DFT results

Ru adatom on pseudomorphic 2 ML Ni/Cu(111) by RPBE (remark: the same calculation in r2SCAN+rVV10 missed its lab check on metal adatoms; the added element's arrangement is assumed) -> adatom binding energy relative to the free atom (negative = bound) -4.113 eV
single copper adatom on Ru(0001) whose surface layer is a quarter Co by RPBE (remark: the same calculation in r2SCAN+rVV10 missed its lab check on metal adatoms; the added element's arrangement is assumed) -> adatom binding energy relative to the free atom (negative = bound) -2.743 eV
single ruthenium adatom on W(110) whose surface layer is a quarter Zn by r2SCAN+rVV10 (remark: this method missed its lab check on metal adatoms; the added element's arrangement is assumed) -> adatom binding energy relative to the free atom (negative = bound) -6.503 eV
single Au adatom on the Mo(110) surface by r2SCAN+rVV10 (remark: this method missed its lab check on metal adatoms) -> adatom binding energy relative to the free atom (negative = bound) -4.145 eV